Calculated properties

r²SCAN+D3(BJ) gives LuScTe$_2$BrCl (Pmm2) (+3% biaxial strain parallel to (001), zero out-of-plane strain) a calculated band-gap energy of 1.0 eV.

DFT-PBEsol predicts that ScTlS$_2$ (R-3m) has a K$_0$ of 58 GPa.

HSE12 gives Ba$_2$SrMn$_2$O$_8$ (R-3m) (ε$_{biax}$ = +0.75% in the (0001) plane) a magnetic moment of 0.3 μB/atom.

DFT-r2SCAN gives Cd$_3$ZnS$_3$Te (R3m) a lowest zone-center optical phonon frequency (negative if imaginary) of 47.76 cm-1.

SevenNet-0 (machine-learned potential) gives WVGe$_2$Si$_2$ (Cm) a Voigt–Reuss–Hill shear modulus of 60.75 GPa, a Young's modulus E in the Hill approximation of 163.7 GPa, a Voigt-Reuss-Hill Poisson ratio ν$_{VRH}$ of 0.347, a longitudinal wave velocity of the polycrystalline aggregate of 5.513 km/s, a S-wave velocity of the polycrystalline material of 2.668 km/s and a θ$_D$ from elastic constants of 369.1 K.

PET-OMAD-S (machine-learned potential) gives InAlSe$_3$ (R3c) an atomic volume of 23 Å3/atom.

DFT-PBEsol predicts that La3In2Ga (P-3m1) has a DOS within ~0.2 eV of E$_F$ of 0.603 states/eV per atom, a Voigt–Reuss–Hill shear modulus of 23.07 GPa, a Young's modulus E in the Hill approximation of 60.77 GPa, an elastic modulus C$_{11}$ of 97.97 GPa, an elastic modulus C$_{12}$ of 40.06 GPa and an elastic modulus C$_{13}$ of 27.71 GPa.

DFT-r2SCAN gives TaRuAl (Cmcm) an atomic volume of 16 Å3/atom.

DFT-r2SCAN predicts that Hf$_2$WPd (P4/mmm) (under uniaxial strain of +4.5% in the [110] direction) has a cell length a of 3.369 Å, a lattice constant c of 6.516 Å, a mass density of 14.56 g cm⁻³, an average distance from each atom to its closest neighbor of 2.815 Å, a d$_{min}$(Hf–first shell) of 2.802 Å and a maximum distance from Hf to its first-shell neighbors of 3.369 Å.

PET-OMAD-S (machine-learned potential) gives RuCu5 (R32) a Voigt–Reuss–Hill shear modulus of 58.34 GPa, a Young's modulus E in the Hill approximation of 157.9 GPa, an elastic modulus C$_{11}$ of 276.3 GPa, an elastic modulus C$_{12}$ of 158.2 GPa, an elastic modulus C$_{13}$ of 113.2 GPa and an elastic modulus C$_{33}$ of 296.4 GPa.

SCAN predicts that rock-salt SnP has an atomic volume of 21 Å3/atom.

DFT-HSE06 gives Ti$_2$CuAl$_5$ (Cmmm) (remark: doubtful: it includes the strain energy of another functional's geometry) a heat of formation of -0.5 eV atom⁻¹.

DFT-r2SCAN gives Mg4ZnO5 (R-3m) (+0.8% biaxial strain in the (0001) plane) an energy difference ΔE with respect to the unstrained lattice of 1.351 meV per atom and a direction-averaged in-plane stress σ$_{ip}$ (positive for tension) of 3.168 GPa.

DFT-r2SCAN predicts that Ca$_2$BiCl (R-3m) has an electron effective mass of 0.26 m0.

DFT-r2SCAN gives W$_2$Mo$_3$ (R-3m) a mass density of 13.83 g cm⁻³, an average distance from each atom to its closest neighbor of 2.731 Å, a cell length a of 4.468 Å, a lattice constant c of 13.66 Å and a ⟨d$_{NN}$⟩ (W site, 14-fold coordination) of 2.916 Å.

MEAM (force field) predicts that MoPt$_3$ (Pmmn) (ε$_{biax}$ = +1.6% in the (100) plane) (remark: without LO-TO splitting) has a highest-frequency Γ mode without LO–TO splitting of 233 cm-1.

MACE-MPA-0 (machine-learned potential) predicts that La$_3$Y$_3$In$_3$Mg$_2$Al (Imm2) has a Voigt–Reuss–Hill shear modulus of 22.73 GPa, a Young's modulus E in the Hill approximation of 59.22 GPa, a Voigt-Reuss-Hill Poisson ratio ν$_{VRH}$ of 0.303, a longitudinal wave velocity of the polycrystalline aggregate of 3.865 km/s, a S-wave velocity of the polycrystalline material of 2.056 km/s and a θ$_D$ from elastic constants of 224.2 K.

DFT-HSE06 gives LaAgIn2 (R3m) (on the lattice of SrAgIn2) a calculated band-gap energy of 0.0 eV.

r²SCAN+rVV10 predicts that Ca2MnO3 (Immm) has a heat of formation of -2.8 eV atom⁻¹.

DFT-r2SCAN gives Cs2NbOCl5 (I4mm) a heat of formation of -2.1 eV atom⁻¹.

DFT-HSE06 predicts that Sc3In2AgSe8 (R3m) has a calculated lowest direct bandgap of 0.805 eV.

HSE12s predicts that CdAu$_2$Ag$_6$Zn$_3$ (C2/m) has a calculated band-gap energy of 0.0 eV.

RPA@r²SCAN predicts that ZrSi (Fm-3m) has a heat of formation of -0.7 eV atom⁻¹. In the lab, ZrSi (phase not stated) shows a formation enthalpy of -35.4 kcal/mol, or -0.768 eV/atom (298 K).

DFT-r2SCAN gives Ag3VS2Te2 (Cmm2) (remark: doubtful) an electron effective mass of 3.35 m0.